{"formula": "amorphous SiO₂ with 4.1 OH/nm²", "case": "reaction O-H* + Ru(chd)(CO)3 → O-Ru(CO)3(chd·H)* (Ru(chd)(CO)3 = tricarbonyl(1,3-cyclohexadiene)ruthenium) at a full inhibitor layer of acetic acid (bound by AcOH + OH* → C2H3O2* + H2O; 3.4 per nm²), 1.45 nm² of surface per supercell", "xc": "r²SCAN+rVV10", "remark": "one patch of a glass that a learned potential made; the slab has a lower form", "r‡(H–C) for the reacting atoms [angstrom]": 1.44, "r‡(Ru–O) for the reacting atoms [angstrom]": 2.32, "r‡(O–H) for the reacting atoms [angstrom]": 1.32, "r‡(Ru–C) for the reacting atoms [angstrom]": 2.26}
{"formula": "amorphous TiO2 with 4.1 OH per nm²", "case": "reaction O-H* + Ru(EtCp)2 → O-Ru(EtCp)* + EtCpH (Ru(EtCp)2 = bis(ethylcyclopentadienyl)ruthenium) at a full inhibitor layer of trimethoxy(propyl)silane (bound by Si(nPr)(OMe)3 + H* → SiC5H13O2* + CH4O; 2.0 per nm²), less one molecule per cell,, 1.46 nm² cell", "xc": "r²SCAN+rVV10", "remark": "one patch of a glass that a learned potential made", "r‡(H–C) for the reacting atoms [angstrom]": 1.39, "r‡(Ru–O) for the reacting atoms [angstrom]": 2.13, "r‡(O–H) for the reacting atoms [angstrom]": 1.21, "reacting Ru-C distance at the transition state, shortest of 5 [angstrom]": 2.21, "d(Ru–C)_TS, longest of 5 reacting pairs [angstrom]": 3.02}
{"formula": "amorphous Si₃N₄ surface with 4.3 NH₂ nm⁻² and 4.3 NH nm⁻²", "case": "reaction N-H* + Ru(EtCp)2 → N-Ru(EtCp)* + EtCpH (Ru(EtCp)2 = bis(ethylcyclopentadienyl)ruthenium) at a full inhibitor layer of acetic acid (bound by AcOH + NH2* → C2H3O2* + NH3; 4.3 per nm²), 1.16 nm² of surface per supercell", "xc": "r²SCAN+rVV10", "remark": "a spectator ligand has slipped on or left its metal; one patch of a glass that a learned potential made; the slab has a lower form", "r‡(H–C) for the reacting atoms [angstrom]": 2.57, "r‡(Ru–N) for the reacting atoms [angstrom]": 2.14, "r‡(N–H) for the reacting atoms [angstrom]": 1.41, "reacting Ru-C distance at the transition state, shortest of 5 [angstrom]": 2.13, "d(Ru–C)_TS, longest of 5 reacting pairs [angstrom]": 2.39}
{"formula": "native cobalt oxide, modelled as wurtzite CoO(0001) with 5.7 bridging OH/nm²", "case": "reaction O-H* + Ru(EtCp)2 → O-Ru(EtCp)* + EtCpH (Ru(EtCp)2 = bis(ethylcyclopentadienyl)ruthenium) at a full inhibitor layer of acetylacetone (enol) (bound by Hacac + OH* → C5H7O2* + H2O; 2.8 per nm²), less one molecule per cell,, 1.40 nm² of surface per supercell", "xc": "r²SCAN+rVV10", "remark": "an unconfirmed saddle; other bonds change too", "r‡(H–C) for the reacting atoms [angstrom]": 1.26, "r‡(Ru–O) for the reacting atoms [angstrom]": 2.33, "r‡(O–H) for the reacting atoms [angstrom]": 1.38, "reacting Ru-C distance at the transition state, shortest of 5 [angstrom]": 2.35, "d(Ru–C)_TS, longest of 5 reacting pairs [angstrom]": 3.64}
{"formula": "amorphous Al₂O₃ with 7.2 OH/nm²", "case": "reaction [C6H5N]H* + AlMe2(OiPr) → [C6H5N]AlMe(OiPr)* + CH4 (AlMe2(OiPr) = isopropoxodimethylaluminium) at a full inhibitor layer of aniline (bound by aniline + OH* → C6H6N* + H2O; 4.5 per nm²), less one molecule per cell,, 1.11 nm² of surface per supercell", "xc": "r²SCAN+rVV10", "remark": "one patch of a glass that a learned potential made; the slab has a lower form", "r‡(H–C) for the reacting atoms [angstrom]": 1.47, "r‡(Al–N) for the reacting atoms [angstrom]": 1.95, "r‡(N–H) for the reacting atoms [angstrom]": 1.30, "r‡(Al–C) for the reacting atoms [angstrom]": 2.12}
{"formula": "hydroxylated monoclinic ZrO2(-111), with 4.5 bridging OH per nm²", "case": "reaction O-H* + Ru(tmm)(CO)3 → O-Ru(CO)3(tmm·H)* (Ru(tmm)(CO)3 = tricarbonyl(trimethylenemethane)ruthenium) at a full inhibitor layer of acetylacetone (enol) (bound by Hacac + OH* → C5H7O2* + H2O; 3.0 per nm²), less one molecule per cell,, 1.33 nm² cell", "xc": "r²SCAN+rVV10", "remark": "the reference layer relaxed to a lower form", "r‡(H–C) for the reacting atoms [angstrom]": 1.25, "r‡(Ru–O) for the reacting atoms [angstrom]": 3.06, "r‡(O–H) for the reacting atoms [angstrom]": 1.46, "r‡(Ru–C) for the reacting atoms [angstrom]": 2.64}
{"formula": "amorphous HfO₂ with 6.7 OH/nm²", "case": "reaction O-H* + Ru(EtCp)2 → O-Ru(EtCp)* + EtCpH (Ru(EtCp)2 = bis(ethylcyclopentadienyl)ruthenium) at a full inhibitor layer of butanethiol (bound by BuSH + OH* → C4H9S* + H2O; 3.3 per nm²), less one molecule per cell,, 1.19 nm² of surface per supercell", "xc": "r²SCAN+rVV10", "remark": "one patch of a glass that a learned potential made", "r‡(H–C) for the reacting atoms [angstrom]": 1.35, "r‡(Ru–O) for the reacting atoms [angstrom]": 2.14, "r‡(O–H) for the reacting atoms [angstrom]": 1.26, "reacting Ru-C distance at the transition state, shortest of 5 [angstrom]": 2.25, "d(Ru–C)_TS, longest of 5 reacting pairs [angstrom]": 2.99}
{"formula": "bare WC(0001), ending in W", "case": "reaction [C6H5N]H* + Ru(EtCp)2 → [C6H5N]Ru(EtCp)* + EtCpH (Ru(EtCp)2 = bis(ethylcyclopentadienyl)ruthenium) at a full inhibitor layer of aniline (bound by aniline → C6H6N* + ½ H2; 3.4 per nm²), 0.88 nm² of surface per supercell", "xc": "r²SCAN+rVV10", "r‡(H–C) for the reacting atoms [angstrom]": 1.33, "r‡(Ru–N) for the reacting atoms [angstrom]": 2.11, "r‡(N–H) for the reacting atoms [angstrom]": 1.35, "reacting Ru-C distance at the transition state, shortest of 5 [angstrom]": 2.13, "d(Ru–C)_TS, longest of 5 reacting pairs [angstrom]": 3.19}
{"formula": "bare Ru(0001) surface", "case": "reaction [C5H6O2]H* + Ru(EtCp)2 → [C5H6O2]Ru(EtCp)* + EtCpH (Ru(EtCp)2 = bis(ethylcyclopentadienyl)ruthenium) at a full inhibitor layer of acetylacetone (enol) (bound by Hacac → C5H7O2* + ½ H2; 2.5 per nm²), 1.57 nm² of surface per supercell", "xc": "r²SCAN+rVV10", "r‡(H–C) for the reacting atoms [angstrom]": 1.40, "r‡(Ru–O) for the reacting atoms [angstrom]": 2.30, "r‡(O–H) for the reacting atoms [angstrom]": 1.20, "reacting Ru-C distance at the transition state, shortest of 5 [angstrom]": 2.16, "d(Ru–C)_TS, longest of 5 reacting pairs [angstrom]": 2.92}
{"formula": "amorphous Ta2O5 with 4.7 OH per nm²", "case": "reaction O-H* + Ru(tmm)(CO)3 → O-Ru(CO)3(tmm·H)* (Ru(tmm)(CO)3 = tricarbonyl(trimethylenemethane)ruthenium) at a full inhibitor layer of acetic acid (bound by AcOH + OH* → C2H3O2* + H2O; 3.9 per nm²), less one molecule per cell,, 1.27 nm² cell", "xc": "r²SCAN+rVV10", "remark": "one patch of a glass that a learned potential made; the slab has a lower form", "r‡(H–C) for the reacting atoms [angstrom]": 1.36, "r‡(Ru–O) for the reacting atoms [angstrom]": 3.26, "r‡(O–H) for the reacting atoms [angstrom]": 1.40, "r‡(Ru–C) for the reacting atoms [angstrom]": 2.34}
{"formula": "bare Co(0001)", "case": "reaction [C6H5N]H* + CoCp2 → [C6H5N]Co(C5H5)* + CpH (CoCp2 = bis(cyclopentadienyl)cobalt) at a full inhibitor layer of aniline (bound by aniline → C6H6N* + ½ H2; 2.0 per nm²), 1.47 nm² cell", "xc": "r²SCAN+rVV10", "remark": "a spectator ligand has slipped on or left its metal", "r‡(H–C) for the reacting atoms [angstrom]": 1.09, "r‡(Co–N) for the reacting atoms [angstrom]": 2.40, "r‡(N–H) for the reacting atoms [angstrom]": 2.66, "reacting Co-C distance at the transition state, shortest of 5 [angstrom]": 1.97, "d(Co–C)_TS, longest of 5 reacting pairs [angstrom]": 2.55}